Computed values

formula  space group  case  functional  remark  work function [eV]
ZrLiSe₂  -  (11-20) thin film, about 11 Å thick, with Te for the outermost Se  MGGAC  -  4.6
ZnIrMnTi  F-43m  (110) surface plane, 8.5 Å film  LDA  -  4.8
Ni2AlP  P21/c  (010) surface, 8.2 Å film  HISS  -  4.8
Ca3Pd2In3Ge  P-62m  (10-10) surface, 13.1 Å film  PBEsol  -  3.2
Ga₁₂Mn  Im-3  (001) surface plane, 11.2 Å film  r²SCAN  doubtful  4.2
GaPd₂La  R-3m  (10-10) surface plane, 7.6 Å film  HISS  -  3.2
Sn₂Rh₂Sr  I4/mmm  (100) surface plane, 8.8 Å film  r²SCAN  -  3.9
ordered ZrSe₁.₅Te₀.₅  -  neutral Vac_{Te} in a sheet, 36-atom cell  HSE06  doubtful  4.8
Ni₂Fe  I4₁/amd  (101) surface plane, 10.3 Å film  PBEsol  -  4.6
PtLaMg₂  Cmcm  (010) surface plane, 5.2 Å film  PBEsol  -  2.8
Al₅Co₄V  P4/mmm  (110) surface plane, 4.0 Å film  r²SCAN  -  4.7
IrO2  P42/mnm  (100) surface, 4.5 Å film  LDA  -  6.3